r2SCAN run on ScCu4Cd (F-43m), -1.2% biaxial strain in the (110) plane finished: softest optical mode frequency at q = 0 (negative if unstable) = 114.7 cm^-1
rVV10 run on tungsten thiotetrachloride (P1̄, no. 2), pressurized to 0.5 GPa finished: softest optical mode frequency at q = 0 (negative if unstable) = 48.11 cm^-1
PET-OMAD-S (machine-learned potential) run on Zn₃PdAg (C2/c, no. 15), pressurized to 5 GPa finished: softest optical mode frequency at q = 0 (negative if unstable) = 48.80 cm^-1
optB88-vdW run on ZrPd₃ (Pm3̄m, no. 221) finished: softest optical mode frequency at q = 0 (negative if unstable) = 131.1 cm^-1